First-principles data

| crystal | space group | functional | result |
|---|---|---|---|
| TlPdInF6 | C2 | r2SCAN meta-GGA | m_h* along b 27 m_e; c-axis hole mass m_h,c 34 m_e; hole effective mass along a* 50 m_e |
| CrCaF₅ | C2/c, No. 15 | r2SCAN+U | Pugh's ratio B/G 2.28; P-wave velocity V_P 6.40 km s⁻¹; transverse sound velocity 3.37 km s⁻¹; mean sound velocity v_m 3.76 km s⁻¹; Debye temp. 464 K; minimal lattice thermal conductivity (k_min) 1.3 W/m·K |
| ZrVP | P4/nmm | r2SCAN meta-GGA | plasma frequency 3.66 eV; Fermi-surface rms average of v_F 3.56 ×10⁵ m/s; ρλ 14.0 ×10⁻¹⁶ Ω m²; ħω_p,min 2.88 eV; Drude plasma energy (maximum over directions) 3.99 eV; product of resistivity and electron mean free path along the most favourable axis 12.0 ×10⁻¹⁶ Ω m² |
| Hf4Ta2Ga3C3 | C2/c | r2SCAN meta-GGA | mean Bader charge on hafnium atoms 1.67 e; mean Bader charge on tantalum atoms 1.34 e; mean Bader charge on gallium atoms -0.96 e; mean Bader charge on carbon atoms -2.16 e |
| TeSe2 | P-3m1 | r2SCAN+rVV10 | ab-plane effective electron mass 0.098 m_e; effective electron mass in the c direction 0.10 m_e |
| GaYPbCl₆ | P4₂nm, No. 102 | r2SCAN+rVV10 | volume 31 Å³/atom |
| In₄Ge | C2/m, No. 12 | r2SCAN meta-GGA | Re ε_r at 633 nm wavelength -35; imaginary permittivity ε″ at 633 nm 27 |
| NiMnLaSi₂ | I4̄m2, No. 119 | r2SCAN meta-GGA | Mn quadrupolar coupling constant C_Q (absolute value) 1.16 MHz; highest pure quadrupole resonance frequency of manganese 0.349 MHz; Ni-site V_zz 0.40 ×10²¹ V/m²; asymmetry parameter η of the Ni EFG tensor 0.00; Ni quadrupolar coupling constant C_Q (absolute value) 1.57 MHz; highest pure quadrupole resonance frequency of nickel 0.784 MHz |
| Ca3CdS4 | P4/mmm | r2SCAN shifted to the HSE06 gap | refractive index perpendicular to the c axis at 589 nm 2.43; index of refraction for c-polarized light (589 nm) 2.40 |
| Zr₂PuNa₂Te₆ | C2/m, No. 12 | r2SCAN+rVV10 | occupied Te 5s band centre relative to E_F -11.44 eV; 5p-projected electron count per Te site in the occupied bands 4.6; occupied Te 5p band centre relative to E_F -3.03 eV |
| Al₄PtFe₃ | Pmmm, No. 47 | r2SCAN meta-GGA | density of states at the Fermi energy including spin-orbit interaction 0.25 per eV per atom; E_coh with spin-orbit coupling 4.60 eV per atom |
| Ti2VPtC | P4/mmm | r2SCAN meta-GGA | max. atomic-sphere spin moment m_s 0.99 μB |